Calculated properties

According to LAK on r2SCAN geometries, the 24 Ga atoms in low-density a-InGaZnO4 (ρ = 5.53 g/cm³) (pristine, quenched model 3) (remark: such values missed their lab check; a learned potential made the glass) has a ⁷¹Ga C_Q magnitude averaged over all sites of 16.0 MHz, a mean absolute ⁷¹Ga C_Q of the 19 GaO4 sites of 16.4 MHz and a mean absolute ⁷¹Ga C_Q of the 5 GaO5 sites of 14.7 MHz.